Computed values

Mn2Fe5Al [I4/mmm, no. 139], (100) face, 7.7 Å thin film; DFT-HSE06; density of states within about 0.2 eV of the Fermi level: 0.319 states/eV per atom; spin polarisation near the Fermi level: -20.05 %; largest spin moment on one atom: 3.732 μB
PoHgSe2 [C2/m, no. 12]; DFT (LDA) (remark: doubtful: the gap is so narrow that the bands may be inverted); mean electron effective mass: 0.21 electron masses
CaF2 [P-62m, no. 189], neutral Ca vacancy (V(Ca)) (site 1 of 2), supercell of 27 atoms; SOGGA; net spin moment of the cell: 2 μB; largest spin moment on one atom: 0.217 μB
SrIrCoSi2 [I-4m2, no. 119], (100) face, 4.0 Å thin film; DFT-r2SCAN; work function: 3.8 eV
La2Ni2Ga [P4/mbm], (100) surface, 10.8 Å film; DFT-HSE06 (remark: doubtful: it includes the strain energy of another functional's geometry); surface energy: 1.1 J/m²
ordered Ga0.25Al0.75P0.75As0.25 [P3m1, no. 156], (11-20) face, 9.7 Å thin film; DFT-r2SCAN; electron affinity: 3.8 eV
HfCu2 [P6/mmm, no. 191], (10-11) face, 11.2 Å thin film; optB86b-vdW; density of states within about 0.2 eV of the Fermi level: 0.670 states/eV per atom
CoPTe [P213]; DFT-HSE06 (remark: doubtful: it includes the strain energy of another functional's geometry); formation energy: -0.3 eV per atom
Ni2Zr3Ge4 [C2/m], (010) surface, 8.0 Å film; r²SCAN+rVV10; density of states within about 0.2 eV of the Fermi level: 0.465 states/eV per atom
ErTiSi [P4/nmm]; DFT-HSE06; theoretical band gap: 0.0 eV
La2AuSb4 [P-4m2, no. 115]; PET-OMat-S (machine-learned potential); formation energy: -0.8 eV per atom
LaLuCu2O2Se2 [P4mm, no. 99], Se-site P (P(Se)) (site 2 of 2), 1-in-8 replacement; r²SCAN+D3(BJ); substitution energy: 1.0 eV
MgYAu4Zn2, film, in (11-20) orientation,, about 9 Å thick, with silver in place of the outermost gold; HISS; theoretical band gap: 0.0 eV
Bi2Te3-type In2Te3 [R-3m, no. 166]; r²SCAN+D3(BJ)-ATM; density of states within about 0.4 eV of the Fermi level: 0.302 states/eV per atom
TiRhZn [P-3m1, no. 164], (11-20) face, 8.7 Å thin film; DFT-r2SCAN; mean distance to the nearest neighbour: 2.521 Å; distance between the film's outermost nuclei: 6.786 Å; shortest distance between two atoms: 2.381 Å
ZrSn2S2Se4 [Cm]; rVV10; formation energy: -0.7 eV per atom
Na2ZnPH [P21/m], (100) surface, 12.0 Å film; DFT-HSE06; surface energy: 0.3 J/m²
Ti2CoNi2Si4 [P3m1]; DFT-HSE06; density of states within about 0.4 eV of the Fermi level: 0.226 states/eV per atom
SnPtGe [F-43m]; PET-MAD-S 1.6 (machine-learned potential); shear modulus (Hill average): 20.27 GPa; Young's modulus (Hill average): 56.66 GPa; elastic constant C11: 131.2 GPa; elastic constant C12: 72.90 GPa; elastic constant C44: 15.84 GPa; Poisson's ratio (Hill average): 0.398
Pb6SnS7 [R-3, no. 148]; DFT-PBEsol; theoretical gap between filled and empty levels: 0.000 eV
zircon-type BiVO4, Bi-site Cd (Cd(Bi)), 1-in-6 replacement; DFT-r2SCAN; lattice constant a: 7.239 Å; lattice constant c: 6.430 Å; mean distance from the doped site to its 8 nearest neighbours: 2.448 Å; change in volume per atom: -2.274 %
Y4N2STe2 [C2/m, no. 12], (110) face, 11.1 Å thin film; r²SCAN+D3(BJ) (remark: doubtful: it includes the strain energy of another functional's geometry); surface energy: 0.9 J/m²
ordered Hf0.5Zr0.5NbSe3Te [Pm, no. 6]; DFT-PBEsol; density of states within about 0.4 eV of the Fermi level: 0.509 states/eV per atom
NbV5W4 [P4/mmm, no. 123], (101) face, 12.0 Å thin film; BLYP; work function: 3.1 eV